monoclinic CuRu4Ni3 [P2/m]; HSE12; atomic volume 12.1 Å³/atom
cubic TiCu2Al [Fm-3m], Hg on the Al site (HgAl), on 1 of 8 sublattice sites; r²SCAN; energy of substitution 1.11 eV
cubic Ta4Co3Ru5Al4 [P-43m]; PET-OMat-S (machine-learned potential); atomic volume 14.3 Å³/atom
Mg4LaY [F-43m], Ca substituting for Y, 1 in 8; HSE06; energy of substitution -0.04 eV